Computed values

When AgMn2InTe4 (I-42m) (at 300 K) is calculated with r2SCAN+rVV10, the a-axis phonon thermal conductivity κph is 2.5 W/mK, the κL,b is 2.5 W/mK and the κL along c is 2.4 W/mK. When AlMgLiF6 (P321) (at 300 K) is calculated with r2SCAN meta-GGA, the lattice thermal conductivity (kL) is 5.8 W/mK, the isotopically pure κph is 5.8 W/mK, the lattice thermal conductivity κL for 100 nm grains is 4.5 W/mK, the phonon thermal diffusivity Dph is 1.8 mm²/s, the volumetric specific heat at constant volume is 3.23 MJ/(m³ K) and the anharmonic phonon linewidth as a percentage of phonon frequency (weighted by heat capacity) is 2.0. We ran r2SCAN+U on Ni2P5O15 (P2/c) (at 300 K) (remark: metallic, and in good metals electrons carry most of the heat; the lattice part leaves out scattering by electrons, so may be too high) and found that its a-axis phonon thermal conductivity κph is 2.0 W/mK, its κL,b is 1.3 W/mK and its κL along c is 1.9 W/mK. We ran r2SCAN meta-GGA on PdFeZr2Sb2 (I-42d) (at 300 K) and found that its lattice thermal conductivity (kL) is 10 W/mK, its isotopically pure κph is 10 W/mK, its lattice thermal conductivity κL for 100 nm grains is 6.1 W/mK, its phonon thermal diffusivity Dph is 5.1 mm²/s, its volumetric specific heat at constant volume is 1.95 MJ/(m³ K) and its anharmonic phonon linewidth as a percentage of phonon frequency (weighted by heat capacity) is 0.56. When MnMgTeO6 (P-31c) (at 300 K) is calculated with r2SCAN+U, the lattice thermal conductivity (kL) is 14 W/mK, the isotopically pure κph is 14 W/mK, the lattice thermal conductivity κL for 100 nm grains is 8.1 W/mK, the phonon thermal diffusivity Dph is 5.0 mm²/s, the volumetric specific heat at constant volume is 2.70 MJ/(m³ K) and the anharmonic phonon linewidth as a percentage of phonon frequency (weighted by heat capacity) is 0.97. When Lu(SeO3)Cl (Pnma) (at 600 K) is calculated with r2SCAN meta-GGA, the a-axis phonon thermal conductivity κph is 0.68 W/mK, the κL,b is 1.9 W/mK and the κL along c is 1.2 W/mK. We ran r2SCAN meta-GGA on Sr5Ga6O14 (P21/c) (at 600 K) and found that its a-axis phonon thermal conductivity κph is 1.2 W/mK, its κL,b is 1.2 W/mK and its κL along c is 0.85 W/mK. We ran r2SCAN+rVV10 on K3P11 (Pbcn) (at 300 K) and found that its a-axis phonon thermal conductivity κph is 0.54 W/mK, its κL,b is 0.52 W/mK and its κL along c is 0.49 W/mK. We ran r2SCAN+U on Sr6YFeB6O18 (R-3) (at 600 K) and found that its a-axis phonon thermal conductivity κph is 1.2 W/mK, its κL,b is 1.2 W/mK and its κL along c is 1.4 W/mK. When SrLiBO3 (P21/c) (at 300 K) is calculated with r2SCAN meta-GGA, the a-axis phonon thermal conductivity κph is 2.4 W/mK, the κL,b is 3.6 W/mK and the κL along c is 2.8 W/mK. We ran r2SCAN meta-GGA on ZrCaO3 (R-3) (at 600 K) and found that its a-axis phonon thermal conductivity κph is 5.5 W/mK, its κL,b is 5.5 W/mK and its κL along c is 4.1 W/mK. We ran r2SCAN meta-GGA on AuLaO3 (Pbcm) (at 300 K) and found that its a-axis phonon thermal conductivity κph is 6.5 W/mK, its κL,b is 6.8 W/mK and its κL along c is 12 W/mK.